First-principles data

Calculations on the (101) surface of BaCaPb (P4/nmm) (8.9 Å film) with r²SCAN yield an EA of 3.6 eV.

Calculations on the (11-20) facet of Zn<sub>2</sub>CdSTe<sub>2</sub> (P3m1) (4.2 Å film) with r2SCAN+SOC yield an EA of 3.1 eV.

With PBEsol, we obtain for the (10-10) facet of IrNaRb<sub>2</sub>Br<sub>6</sub> (P-3m1) (12.7 Å film) an EA of 3.0 eV.

Calculations on the (0001) facet of NpBr<sub>3</sub> (P6<sub>3</sub>/m) (4.4 Å film) with r²SCAN yield an EA of 3.7 eV.

With SCAN+rVV10, we obtain for the (11-20) facet of ordered ZnSe<sub>0.6</sub>Te<sub>0.4</sub> (R3m) (8.2 Å film) an EA of 3.6 eV.

Calculations on the (010) facet of YLuO<sub>4</sub> (Cm) (5.4 Å film) with HSE06 yield an EA of 1.3 eV.

Calculations on a (001) film of CsLiPbSe2 (about 10 Å thick (on the ordered crystal's own axes)) with HSE06 yield an EA of 2.0 eV.

With r²SCAN, we obtain for the (100) facet of Zn<sub>2</sub>Cd<sub>3</sub>S<sub>3</sub>Te<sub>2</sub> (I-4m2) (8.4 Å film) an EA of 4.0 eV.